Q: What does HSE06 give for Cr-site Pb (Pb_Cr) in MgCr3VS8 in R3m, rhombohedral (1 of 6 replaced) (remark: doubtful: it includes the strain energy of another functional's geometry)?
A: The energy of substitution is 2.38 eV.

Task: estimate the r2SCAN-L result for Ti-site Zr (Zr_Ti) (5-fold site) in HfTi2GeO8 in Cm, monoclinic (1 of 6 replaced) (remark: doubtful: it includes the strain energy of another functional's geometry).
Answer: energy of substitution -0.85 eV

Q: What does GAM give for W substituting for V in CaV2O6 in C2/m (1 in 6) (remark: doubtful: it includes the strain energy of another functional's geometry)?
A: The energy of substitution is 1.09 eV.

Task: estimate the rev-vdW-DF2 result for Pt-site Ir (Ir_Pt) in fluorite-type PtSn2 (1 of 8 replaced) (remark: doubtful: it includes the strain energy of another functional's geometry).
Answer: energy of substitution 0.40 eV

Q: What does PET-OMat-S (machine-learned potential) give for Hf substituting for Ta (13-fold site) in Ta3Mn in P4/mmm (1 in 24)?
A: The energy of substitution is 0.21 eV.

Q: What does SCAN+rVV10 give for N-site O (O_N) (next to 1 Ge and 3 Si) in ZrGe2Si3N8 in Imm2, orthorhombic (1 of 16 replaced) (remark: doubtful: it includes the strain energy of another functional's geometry)?
A: The energy of substitution is -0.94 eV.

Q: What does PBEsol give for Te-site B (B_Te) (3-fold site) in Mo3Te4 in R-3, rhombohedral (1 of 16 replaced)?
A: The energy of substitution is 3.04 eV.

Task: estimate the PET-OMat-S (machine-learned potential) result for Co-site Ga (Ga_Co) (next to 8 Co) in Fe3Co5 in R-3m, rhombohedral (1 of 20 replaced).
Answer: energy of substitution -0.91 eV

Q: What does PBEsol give for P substituting for As in Na3AlAs2 in Ibam (1 in 16)?
A: The energy of substitution is -0.02 eV.

Task: estimate the r2SCAN+D3(BJ)-ATM result for Pt substituting for Ag in AgCN4H4 in P-1 (1 in 4).
Answer: energy of substitution 1.39 eV

Task: estimate the r2SCAN+D3(BJ)-ATM result for Se substituting for P (6-fold site) in KZn4P3 in R-3m (1 in 12).
Answer: energy of substitution -0.01 eV

Q: What does r2SCAN+SOC give for Hf-site Ti (Ti_Hf) in Hf3N in R-3c, rhombohedral (1 of 24 replaced) (remark: doubtful: it includes the strain energy of another functional's geometry)?
A: The energy of substitution is 0.14 eV.

Q: What does LDA give for As-site Bi (Bi_As) in Cu3AsS4 in Pmn21, orthorhombic (1 of 4 replaced) (remark: doubtful: it includes the strain energy of another functional's geometry)?
A: The energy of substitution is 0.65 eV.

Q: What does r2SCAN+SOC give for Ga-site Hg (Hg_Ga) in Ti4GaC2S in P-6m2, hexagonal (1 of 4 replaced)?
A: The energy of substitution is 0.67 eV.

Q: What does r2SCAN+SOC give for Sn-site Bi (Bi_Sn) (site 3 of 3) in MgLa2Pt3Sn4 in C222, orthorhombic (1 of 12 replaced) (remark: doubtful: it includes the strain energy of another functional's geometry)?
A: The energy of substitution is 0.34 eV.

Q: What does r2SCAN+D3(BJ) give for In-site Cd (Cd_In) (site 3 of 5) in In5AlN5As in P1, triclinic (1 of 10 replaced)?
A: The energy of substitution is 0.85 eV.

Q: What does r2SCAN give for In-site Cd (Cd_In) in WPt6In in P4/mmm, tetragonal (1 of 4 replaced)?
A: The energy of substitution is 0.14 eV.

Task: estimate the rVV10 result for Ni-site Fe (Fe_Ni) in Ni2PTe2 in P63/mmc, hexagonal (1 of 12 replaced).
Answer: energy of substitution 0.20 eV

Q: What does PBEsol give for W-site Mo (Mo_W) in WTi2VC4 in P-1, triclinic (1 of 4 replaced)?
A: The energy of substitution is 0.04 eV.

Task: estimate the MACE-MPA-0 (machine-learned potential) result for Co substituting for Cu in NiCu2Sn4 in R-3m (1 in 8).
Answer: energy of substitution -0.17 eV

Task: estimate the PBEsol result for Sn-site Te (Te_Sn) in rocksalt SnSe (1 of 16 replaced) (remark: doubtful).
Answer: energy of substitution 1.33 eV

Task: estimate the mBEEF result for Ag substituting for Pt in Sc4Pt2PdCu in R-3m (1 in 8) (remark: doubtful: it includes the strain energy of another functional's geometry).
Answer: energy of substitution 2.10 eV

Q: What does r2SCAN give for N-site O (O_N) (site 1 of 4) in GaAl2N3 in C2/m, monoclinic (1 of 18 replaced)?
A: The energy of substitution is -0.30 eV.

Task: estimate the HSE06 result for Ba-site Ca (Ca_Ba) in Ba2Au4Sn3Sb in C222, orthorhombic (1 of 6 replaced).
Answer: energy of substitution 0.77 eV